DFT results

Q: What does rev-vdW-DF2 give for a sheet of MoTe2 (two layers, turned 180°, Te over a hollow)?
A: The lattice constant a is 3.550 Å, the mean distance to the nearest neighbour is 2.738 Å, the height between the outermost atoms is 10.87 Å and the spacing of the two layers' centres is 7.236 Å.

Q: What does rVV10 give for a sheet of C?
A: The lattice constant a is 2.471 Å, the mean distance to the nearest neighbour is 1.427 Å and the height between the outermost atoms is 0.000 Å.

Task: estimate the DFT-PBEsol result for Ti₄CN (space group I4̄m2, no. 119).
Answer: lattice constant a 4.163 Å, lattice constant c 8.810 Å, density 4.731 g/cm³, mean distance to the nearest neighbour 2.059 Å and mean distance from Ti to its 3 nearest neighbours 2.077 Å

Q: What does DFT-PBE give for FePtNi2 (space group P2/m)?
A: The lattice constant a is 4.456 Å, the lattice constant b is 2.658 Å, the lattice constant c is 4.496 Å, the density is 12.16 g/cm³, the mean distance to the nearest neighbour is 2.591 Å and the β of the conventional cell is 109.3 °.